Computed values

formula, symmetry, system, theory, result
Cu₆Mg₆Ca, P6/mmm, "Va_Cu⁰ center, 39-atom cell", r²SCAN, average DOS within approximately ±0.4 eV of the Fermi level 0.390 states/eV per atom
ZnSnSbBi, R3m, "(11-20) surface, 9.1 Å film", GGA-PBEsol, E_vac − EF 4.38 eV